First-principles data

r²SCAN ΔSCF on r²SCAN+rVV10 geometries run on pristine Ti(0001), surface Ti atom (bonded to H and 9 Ti; 0.1 Å below the adsorbate-free surface's top heavy atom) beside reacted HCOOH (split into CHO2 (on Ti) and H (on Ti)), coverage 0.84 per nm² (remark: its lab check passed, but had no case like this; other products may be lower) finished: binding energy of the Ti 2p3/2 photoemission line (zero at the Fermi level, calibrated using one measured line) = 453.52 eV, Ti 2p3/2 relative binding energy (substrate line set to zero) = -0.20 eV, initial-state component of the Ti 2p3/2 binding energy shift with respect to the substrate line = -0.11 eV, Ti 2p3/2 core-level shift from the substrate line (final-state part only) = -0.09 eV
r²SCAN ΔSCF on r²SCAN+rVV10 geometries run on clean TiN(100) surface, surface Ti atom (bonded to H and 5 N; 0.1 Å above the adsorbate-free surface's top heavy atom; one of 2 alike) beside the adsorbed product of the step B2H6 → H* + B2H5* (B2H6 dissociates at its B-H bond), coverage 0.86 per nm² (remark: its lab check passed, but had no case like this; its calibration, in a metal, may not carry over; the product may have lower forms) finished: binding energy of the Ti 2p3/2 photoemission line (zero at the Fermi level, calibrated using one measured line) = 455.01 eV
r²SCAN ΔSCF on r²SCAN+rVV10 geometries run on bare TiO2 anatase (101) surface, surface Ti atom (bonded to 5 O, and to S of the adsorbate; 0.7 Å below the adsorbate-free surface's top heavy atom) beside intact adsorbed H2S, coverage 0.86 per nm² (remark: its lab check passed, but had no case like this; its calibration, in a metal, may not carry over; less sure for a transition metal in a compound) finished: E_B(Ti 2p3/2) (adsorbate-free surface E_vac = 0, calibrated to one experimental line) = 463.33 eV
r²SCAN ΔSCF on r²SCAN+rVV10 geometries run on clean C54-TiSi2(001), surface Ti atom (bonded to 10 Si, and to C of the adsorbate; 2.1 Å below the adsorbate-free surface's top heavy atom) beside reacted CF (split into C (on Si and Ti) and F (on Ti)), coverage 0.64 per nm² (remark: its lab check passed, but had no case like this; the thin slab distorts; the surface is metastable, as it has a lower form; its calibration, in a metal, may not carry over; other products may be lower) finished: binding energy of the Ti 2p3/2 photoemission line (zero at the Fermi level, calibrated using one measured line) = 453.70 eV